Simulation summary

At the DFT-HSE06 level, Ru on Mg's site in MgZnO2 (Pmc21) (an ordered alloy) shows a closest ruthenium–oxygen distance, charge state 0 of 2.08 Å and a ruthenium displacement from the lattice site in the 0 charge state of 0.20 Å.